DFT results

When Al on Zn's site near the interface of amorphous Al2O3 on amorphous InGaZn4O7 (0.0 Å into the amorphous Al2O3 from interface 2, at a site bonded to 3 O) is calculated with r2SCAN meta-GGA (remark: one site in one model; shallow levels aren't counted), the lowest-formation-energy charge state across the whole amorphous InGaZn4O7 band gap is 1 e.